Simulation summary

formula	space group	method	D(E) averaged from about 0.4 eV below to about 0.4 eV above E_F [states/eV per atom]
GeSi3C	P1	PBEsol	0.072